Simulation summary

| Crystal | System | Functional | Remark | Shortest Ti-N bond distance [Å] | Longest Ti-N bond distance [Å] | Ti–O bond length to the adsorbate [Å] |
|---|---|---|---|---|---|---|
| bare TiN(100) | surface Ti atom (bonded to 5 N, and to O of the adsorbate; 0.1 Å below the adsorbate-free surface's top heavy atom; one of 2 alike) beside intact adsorbed MeSO3H, coverage 0.86 per nm² | r2SCAN+rVV10 | at best metastable, as a reacted form is lower | 2.03 | 2.13 | 2.40 |